AuAlS2(001) slab (#15), 5.8 Å film by HSE06 => electron affinity (EA) 3.51 eV
RuRhCoAl(11-20) slab (#156), 4.1 Å film by PBEsol => magnetization M 0.65 μB/atom
perovskite bismuth indate(010) slab (#33), 8.4 Å film by HSEsol => VBM depth below vacuum 6.48 eV
BeZn2Te3(100) slab (#44), 8.4 Å film by PBEsol+D3 (remark: doubtful: it includes the strain energy of another functional's geometry) => surface energy per unit area 0.59 J/m2
ZrMoWO8 (P3m1) by HSE06+D3 => D_calc 4.523 g/cm³, nearest-neighbor distance averaged over all atoms 1.782 Å, a-axis lattice constant 5.874 Å, unit cell dimension c 6.131 Å, mean nearest-neighbour (NN) distance of molybdenum for a coordination number of 4 1.755 Å, mean nearest-neighbour (NN) distance of tungsten for a coordination number of 4 1.775 Å
Sn2Ge2STe3 (#160), neutral Te vacancy (next to 6 Ge), 32-atom cell, from the pure elements by SCAN+rVV10 (remark: doubtful: it includes the strain energy of another functional's geometry) => formation enthalpy 2.45 eV
InAl3P4 (#7) by PBEsol => calculated widest band gap in the vicinity of the Fermi level 1.724 eV, calculated occupied-unoccupied gap 1.724 eV
TiIr(010) slab (#63), 8.2 Å film by r2SCAN+SOC (remark: doubtful: it includes the strain energy of another functional's geometry) => surface energy per unit area 2.50 J/m2
Hf2CoAu(100) slab (#11), 10.0 Å film by PBEsol => calculated band-gap energy 0.00 eV
NbFeGe(001) slab (#62), 10.5 Å film by PBEsol (remark: doubtful) => surface energy per unit area 2.82 J/m2
Zr2CoPtCu2Al2 (#115) by r²SCAN => N(E) within ~0.4 eV of E_F 0.560 states/eV per atom
TiMo3S6Te2 (P1), neutral Mo vacancy (site 3 of 3), 24-atom cell, from the pure elements by PET-OMat-S (machine-learned potential) (remark: doubtful: it includes the strain energy of another functional's geometry) => formation enthalpy 5.90 eV
Sc6RuCo(100) slab (#139), 11.1 Å film by PBEsol => nearest-neighbor distance averaged over all atoms 2.732 Å, geometric slab thickness excluding atomic radii 8.926 Å, minimum interatomic distance 2.478 Å
Fr2PdH6 (Fm-3m) by HISS => calculated widest band gap in the vicinity of the Fermi level 4.771 eV, calculated occupied-unoccupied gap 4.771 eV
triclinic copper tungstate(110) slab (#2), 6.9 Å film by PBEsol (remark: not the ground state) => magnetization M 0.17 μB/atom
InPbClI2, Te substituting for I in a sheet, 8.33% Te by PBEsol => out-of-plane distance between the outermost atoms 6.025 Å, mean distance between the dopant and its 3 nearest neighbours 3.058 Å, ΔA_atom/A_atom -0.357 %